Calculated properties

Q: What does r²SCAN give for Sn-for-W substitution at the (114)[1-10] symmetric tilt grain boundary in WSi2 with the C11b structure (W-site substitution at the site of greatest compression, GB area per solute 0.82 nm²) (remark: not checked against measurements)?
A: The segregation energy from a substitutional site in bulk WSi2 (negative if bound) is -0.66 eV.